Simulation summary

orthorhombic RhPtSn2 in Pmc2_1
functional: r2SCAN
Im ε_inter at ħω = 0.5 eV: 19
Im ε_inter at ħω = 0.75 eV: 28
Im ε_inter at ħω = 1 eV: 37
Im ε_inter at ħω = 1.25 eV: 41
Im ε_inter at ħω = 1.5 eV: 23
Im ε_inter at ħω = 2 eV: 18

LiPt2Al in I4/mmm
functional: r2SCAN
Im ε_inter at ħω = 3 eV: 11
Im ε_inter at ħω = 5 eV: 5.6

rhombohedral Hf2ZrN2 in R-3m
functional: r2SCAN
Im ε_inter at ħω = 0.5 eV: 42
Im ε_inter at ħω = 0.75 eV: 45
Im ε_inter at ħω = 1 eV: 30
Im ε_inter at ħω = 1.25 eV: 29
Im ε_inter at ħω = 1.5 eV: 26
Im ε_inter at ħω = 2 eV: 17

tetragonal Sc2MgAl in P4/mmm
functional: r2SCAN
Im ε_inter at ħω = 0.5 eV: 51
Im ε_inter at ħω = 0.75 eV: 55
Im ε_inter at ħω = 1 eV: 38
Im ε_inter at ħω = 1.25 eV: 29
Im ε_inter at ħω = 1.5 eV: 26
Im ε_inter at ħω = 2 eV: 13

orthorhombic CuAu6Al in Cmmm
functional: r2SCAN
Im ε_inter at ħω = 0.5 eV: 77
Im ε_inter at ħω = 0.75 eV: 66
Im ε_inter at ħω = 1 eV: 43
Im ε_inter at ħω = 1.25 eV: 17
Im ε_inter at ħω = 1.5 eV: 9.4
Im ε_inter at ħω = 2 eV: 10

rhombohedral ScMgPd4Ga2 in R-3m
functional: r2SCAN
Im ε_inter at ħω = 3 eV: 9.6
Im ε_inter at ħω = 5 eV: 8.8

tetragonal LaHfRh in P4/nmm
functional: r2SCAN
Im ε_inter at ħω = 0.5 eV: 36
Im ε_inter at ħω = 0.75 eV: 19
Im ε_inter at ħω = 1 eV: 14
Im ε_inter at ħω = 1.25 eV: 17
Im ε_inter at ħω = 1.5 eV: 21
Im ε_inter at ħω = 2 eV: 17

rhombohedral In2BiTe in R-3m
functional: r2SCAN+rVV10
Im ε_inter at ħω = 3 eV: 17
Im ε_inter at ħω = 5 eV: 5.6

Y3Mg3Ir2Ga in P-62m
functional: r2SCAN
Im ε_inter at ħω = 0.5 eV: 84
Im ε_inter at ħω = 0.75 eV: 50
Im ε_inter at ħω = 1 eV: 30
Im ε_inter at ħω = 1.25 eV: 24
Im ε_inter at ħω = 1.5 eV: 23
Im ε_inter at ħω = 2 eV: 23

orthorhombic Mo12Ge3Si in Pmmm
functional: r2SCAN
Im ε_inter at ħω = 0.5 eV: 81
Im ε_inter at ħω = 0.75 eV: 38
Im ε_inter at ħω = 1 eV: 36
Im ε_inter at ħω = 1.25 eV: 26
Im ε_inter at ħω = 1.5 eV: 26
Im ε_inter at ħω = 2 eV: 32

tetragonal FeCoIr in I4mm
functional: r2SCAN
Im ε_inter at ħω = 0.5 eV: 28
Im ε_inter at ħω = 0.75 eV: 35
Im ε_inter at ħω = 1 eV: 46
Im ε_inter at ħω = 1.25 eV: 33
Im ε_inter at ħω = 1.5 eV: 26
Im ε_inter at ħω = 2 eV: 23

monoclinic La3Co2Al3 in C2/m
functional: r2SCAN
Im ε_inter at ħω = 3 eV: 15
Im ε_inter at ħω = 5 eV: 7.2